Calculated properties

- dissociation of adsorbed cyclo[C(CHCH3)CCHCHCH] into cyclo[C(CHCH2)CCHCHCH]* and H* on Ru(10-15): harmonic transition-state theory on r2SCAN+rVV10//rev-vdW-DF2 (remark: the same calculation in rev-vdW-DF2 missed its lab check on barriers) log10 of the rate constant of the forward reaction in s⁻¹ at 200 °C 9.5, log10 of the rate constant of the forward reaction in s⁻¹ at 300 °C 10.1, log10 of the rate constant of the forward reaction in s⁻¹ at 400 °C 10.4, log10 of the reverse reaction rate per site in s⁻¹ at unit coverages and 300 °C 2.8